Q: What does r2SCAN+rVV10 give for one Kr atom in amorphous-phase SiO2 (lowest-energy interstitial site of one cell, centre 3.57 Å from the nearest pristine host atom, shortest contact with the host Kr···O 3.58 Å, static configuration) (remark: a learned potential made the glass)?
A: The harmonic vibrational frequency of the guest's highest mode with the glass atoms frozen is 30 1/cm and the 2nd highest guest harmonic frequency in the frozen-host approximation is 20 1/cm.